PBEsol+D3(BJ) predicts that orthorhombic GeSi2O6 (C222) (+0.8% isotropic strain within the (010) plane) (remark: doubtful) has a harmonic mean of the directional hole effective masses of 2.712 mₑ.
EAM (force field) predicts that Fe2Pt3Co3 (P4mm) has a volume per atom of 12.4 Å³/atom.
DFT-PBE gives trigonal Cs2TlPb3I9 (P-3m1) a formation energy of -0.98 eV/atom.
DFT (LDA) gives cubic Ga4N (P-43m) a density of 6.296 g/cc, an average distance from each atom to its closest neighbor of 1.992 angstrom, a length of lattice vector a of 4.259 angstrom and an average distance from the Ga site to its first coordination shell of 1.992 angstrom.
DFT-PBE predicts that PdNi2 (Immm) (spins ferromagnetic) has a length of lattice vector a of 2.651 angstrom, a unit-cell parameter b of 3.573 angstrom, a unit cell dimension c of 7.915 angstrom, a density of 9.914 g/cc and an average distance from each atom to its closest neighbor of 2.552 angstrom.
DFT-PBE predicts that orthorhombic ordered InTe0.5S0.5 (Ima2) has a maximum first-shell bond length around tellurium of 2.841 angstrom.
DFT (r2SCAN) predicts that cubic MoGa (P213) has an electronic density of states near the Fermi level (within about 0.2 eV) of 0.667 states/eV per atom.
DFT-PBEsol predicts that Li4CoZnIn2 (R3m) (+0.8% biaxial strain in the (10-10) plane) has an electronic density of states near the Fermi level (within about 0.2 eV) of 0.459 states/eV per atom, a strain energy per atom of 0.719 meV atom⁻¹ and a mean in-plane stress σ∥ (positive = tensile) of 0.880 GPa.
DFT-PBE predicts that tetragonal ScSnSe2I (I-4m2) (uniaxial strain ε = +1% along [001]) has a volume per atom of 34.3 Å³/atom.
DFT-PBE predicts that tetragonal ordered Hf0.5Zr0.5GeO4 (I-4m2) has a harmonic mean of the directional hole effective masses of 2.397 mₑ.
DFT (r2SCAN) gives ScPO4 (I-4) (on the lattice of AlPO4) a softest optical mode frequency at q = 0 (negative if unstable) of 106.4 cm-1.
DFT-PBE predicts that Sc3In2N5 (I4/mmm) (-3% biaxial strain in the (001) plane) has a volume per atom of 11.7 Å³/atom.